Formula & Symmetry & Case & Functional & Remark & Result \\
\hline
PdSe2 & Pa-3 & Bi substituting for Se, 12.5% Bi & rVV10 & - & near-Fermi-level density of states (DOS, window half-width ≈ 0.4 eV) 0.565 states/eV per atom \\
FeNiB2 & Pmc21 & (010) surface, 7.8 Å film & MACE-MPA-0 (machine-learned potential) & - & surface energy γ 2.29 J/m2 \\
Lu2S3 & R-3c & (0001) surface, 9.0 Å film & DFT (LDA) & doubtful: it includes the strain energy of another functional's geometry & surface energy γ 0.30 J/m2 \\
Li₂HfWO₆ (lithium hafnium tungsten oxide) & R3, no. 146 & neutral Liᵢ, 40-atom supercell & DFT-PBEsol & - & theoretical largest eigenvalue gap in the neighborhood of the Fermi level 2.938 eV; theoretical E_LUMO − E_HOMO 0.000 eV \\
Nb2WMoSe8 & Pmm2 & neutral Nb vacancy (site 2 of 2), 24-atom cell, from the pure elements & PET-OMat-S (machine-learned potential) & doubtful: it includes the strain energy of another functional's geometry & formation enthalpy 5.05 eV \\
CoCuAl₂ intermetallic & Cmme, no. 67 & (110) slab, 4.2 Å slab & DFT-PBE & - & workfunction 4.59 eV \\
CdZnTe₂ (cadmium zinc telluride) & P3m1, no. 156 & (112̄0) slab, 8.8 Å slab & rev-vdW-DF2 & - & theoretical minimum vertical band gap 1.721 eV \\
Ge₂SSe & - & Al_Ge (next to 2 S and 1 Se) in a sheet, Al doping level: 6.25% & DFT-PBEsol & - & thickness t measured between outermost atomic centres 3.215 angstrom; ⟨d⟩ from the doped site to its 3 NNs 2.299 angstrom; relative change in area per atom 0.885 % \\